Simulation summary

Compound; Symmetry; Case; Functional; Minimum Cr–Se interatomic distance in charge state +2 [Å]; Minimum Cr–Se interatomic distance in charge state +1 [Å]
ordered Mg0.25Zn0.75Se; P-43m; Cr interstitial defect (Cr_i), chemically ordered alloy; DD-RSH-CAM; 2.68; 2.51